First-principles data

Compound; Case; Functional; Al solution enthalpy [eV]; ΔH_sol(Al) at saturation [eV]; Relaxation volume of the Al solute [Å³]
MoB-type WB; aluminum dissolved at low concentration; r2SCAN meta-GGA; 0.43; 0.64; -1.4